- Gd3Lu5O12 (P1): r²SCAN other spins edge below the valence band top 0.07 eV, other spins edge above the conduction band bottom 0.02 eV